First-principles data

Zr in place of one Ni atom 1.7 Å below the Ni/Si-terminated NiSi(111) surface, axes b < a < c, Zr relaxes off the site
functional: BEEF-vdW on rescaled rev-vdW-DF2 geometries
remark: the same calculation in rev-vdW-DF2 missed its lab check on pure metals; a whole plane shifted sideways, so it may depend on the slab's size; metastable, as a structure with a displaced host atom lies lower; reference state: metastable, as a structure with a displaced host atom lies lower
segregation energy ΔE_seg referenced to a like site 4.0 Å beneath the surface (negative values favour this site): -1.28 eV

gaseous Ru(C2H4)(CO)4, name: tetracarbonyl(ethylene)ruthenium
functional: B2GP-PLYP-D3(BJ)//ωB97X-D3(BJ)
remark: not checked against measurements
IE_v: 8.61 eV
adiabatic ionization energy: 7.74 eV
adiabatic electron affinity (EA_a): 0.59 eV
vertical detachment energy of the anion: 1.72 eV

gaseous MoO(NH2), name: amidooxomolybdenum
functional: binary-encounter-Bethe (BEB) theory on Hartree-Fock orbitals with an ωB97M-V threshold
remark: not checked against measurements; Hartree-Fock's electronic state may differ from DFT's
Maxwellian electron-impact ionization rate coefficient at T_e = 2 eV: 4.1e-16 m³/s
Maxwellian electron-impact ionization rate coefficient at T_e = 3 eV: 2.5e-15 m³/s
Maxwellian electron-impact ionization rate coefficient at T_e = 5 eV: 1.3e-14 m³/s
Maxwellian electron-impact ionization rate coefficient at T_e = 10 eV: 6.2e-14 m³/s

SiO2 on (001) silicon, Si dangling bond (backed by three Si, a model of the Pb1 centre) near the interface, located in Si, interface 2 at a distance of 0.7 Å
functional: TASK
remark: one site in one model; the same calculation in HSE06 failed its lab check
Hubbard U of the defect level, U_eff, with q = 0 as the middle charge state: 1.20 eV

NiAl (CsCl prototype), Σ5 (310)[001] symmetric tilt GB, Ni on Al site, one antisite atom per 0.78 nm²
functional: RPBE
remark: not checked against measurements
E_seg(free surface) − E_seg(interface) per antisite atom in the Rice-Wang model, with E_seg negative if bound and the most stable site on either fracture surface: 0.47 eV

Si2W [I4/mmm, tetragonal], freestanding 0.68 nm (110) film, slab of 3 atomic layers, ordered O adlayer (5.6 atoms/nm²) on the top surface
functional: RPBE on rescaled r2SCAN geometries
N(E_F) per atom of the conductor: 0.722 states/(eV atom)

interstitial H near the orthorhombic Hf0.5Zr0.5O2(100)/amorphous Al2O3 interface, 2.5 Å inside a-Al2O3 from interface 2, coordinated by 1 O (q = +1) or 2 Al (q = -1)
functional: HISS
remark: one site in one model; the same calculation in HSE06 missed its lab check
Hubbard U of the defect level, U_eff, with q = 0 as the middle charge state: -4.39 eV

amorphous In-Ga-Zn oxide (In:Ga:Zn = 2:3:1), Ga atom (neighbours O at 1.88, 1.88 and 1.88 Å; nearest metal Ga at 3.01 Å; 2.19 Å from the defect) with the most spin in its sphere at an O vacancy (charge +1; the missing O was bonded to 2 Ga and 1 Zn; nearest metals Ga at 1.8 Å, Zn at 2.1 Å, Ga at 2.2 Å, Zn at 2.8 Å and Ga at 3.2 Å)
functional: LAK on r2SCAN geometries
remark: not checked against measurements; a learned potential made the glass; it may ionize in a larger cell; the isotropic part lacks core polarization; this form is never the stable one in HSE06
isotropic hyperfine coupling a_iso of gallium-69: 2835 MHz
principal value of A(⁶⁹Ga) with the smallest magnitude: 2769 MHz
⁶⁹Ga HFC tensor principal value of intermediate magnitude: 2770 MHz
largest-magnitude principal value of the ⁶⁹Ga hyperfine tensor: 2966 MHz